{"compound": "amorphous InGaZnO4 (cooled at 270 K/ps)", "system": "O atom (bonded to 3 In and 1 Zn; 3.52 Å from the defect) at an O vacancy (charge +2; the missing O was bonded to 2 In and 1 Ga; nearest metals Ga at 2.1 Å, In at 2.4 Å, In at 2.8 Å, Ga at 3.5 Å and In at 3.8 Å)", "method": "r2SCAN meta-GGA", "remark": "such values missed their lab check; a learned potential made the glass; includes a lasting rearrangement of the glass", "NQCC C_Q for ¹⁷O [MHz]": -3.02, "asymmetry ηQ of the quadrupole coupling tensor": 0.80}